- Bi$_5$Se$_8$(001) surface (No. 216), film thickness 6.0 Å: PET-OMat-S (machine-learned potential) surface energy σ 0.12 J/m2
- Mo5Al3 (I4/mcm), (001) surface, 4.4 Å film: r2SCAN surface energy σ 2.30 J/m2
- Mg3Y4Bi (R-3m), (10-10) surface, 7.7 Å film: r2SCAN surface energy σ 1.03 J/m2
- InNiBi(110) surface (No. 216), film thickness 9.0 Å: LDA surface energy σ 0.84 J/m2
- Ca$_2$LaY(110) surface (No. 99), film thickness 10.5 Å: HSE12s+SOC (remark: doubtful: it includes the strain energy of another functional's geometry) surface energy σ 0.63 J/m2
- IrSiTe(010) surface (No. 14), film thickness 6.3 Å: r2SCAN surface energy σ 1.36 J/m2
- HfGe$_2$(0001) surface (No. 180), film thickness 7.0 Å: r2SCAN surface energy σ 1.66 J/m2
- Ta$_5$W(110) surface (No. 123), film thickness 6.9 Å: r²SCAN+SOC surface energy σ 2.77 J/m2
- BeZnSn2As4 (I-4), (100) surface, 5.7 Å film: PET-MAD-S 1.6 (machine-learned potential) surface energy σ 0.83 J/m2
- Ni$_6$In$_2$C(111) surface (No. 225), film thickness 13.0 Å: PBEsol surface energy σ 1.52 J/m2
- SnGe4Te5 (Cm), (010) surface, 6.3 Å film: rev-vdW-DF2 (remark: doubtful: it includes the strain energy of another functional's geometry) surface energy σ 0.51 J/m2
- BaRh$_2$Zn(11-20) surface (No. 160), film thickness 10.9 Å: rev-vdW-DF2 (remark: doubtful: it includes the strain energy of another functional's geometry) surface energy σ 1.31 J/m2
- InSnI3 (R-3), (11-20) surface, 8.0 Å film: HSE06 surface energy σ 0.07 J/m2
- orthorhombic WP(010) surface, film thickness 8.1 Å: PBEsol surface energy σ 2.36 J/m2
- Y5NiAu4 (P4/mmm), (110) surface, 7.5 Å film: PBEsol surface energy σ 1.13 J/m2
- Cs$_2$SnCl$_4$Br$_2$(100) surface (No. 139), film thickness 3.8 Å: PET-MAD-S 1.6 (machine-learned potential) surface energy σ 0.14 J/m2